{"compound": "monoclinic HfO2(-111) with a hydroxylated surface of 2.3 μ1-OH and 2.3 bridging OH per nm², in which 3.1 OH per nm² were replaced by F", "system": "recoil ejection of HfF2 from the surface, single trajectory, E_recoil = 17.37 eV, HfF2 with its bridging ligands kicked collectively along the outward normal, 5 Hf–O + 1 F–Hf bonds to the surface, Hf depth 1.85 Å below the top atom, cell area 1.31 nm², 0 K, leaving fragment = kicked atoms + ligands still attached − any lost", "method": "r2SCAN molecular dynamics", "remark": "may be off, as the trajectory didn't conserve energy well", "rise of the departing fragment at 13.3 fs [angstrom]": 0.51, "rise of the departing fragment at 28.3 fs [angstrom]": 1.04, "rise of the departing fragment at 43.3 fs [angstrom]": 1.52, "rise of the departing fragment at 61.3 fs [angstrom]": 2.01, "rise of the departing fragment at 85.3 fs [angstrom]": 2.52, "rise of the departing fragment at 116.8 fs [angstrom]": 3.02}